First-principles data

orthorhombic TaWMo (space group Cmmm, No. 65) | SevenNet-0 (machine-learned potential) | excess enthalpy over a mechanical mixture of Fmmm W2Mo and Fmmm Ta2Mo -126.3 meV per atom